1. monoclinic GeSiO4 (P21/c, #14): RPBE electron effective mass m* 0.35 m0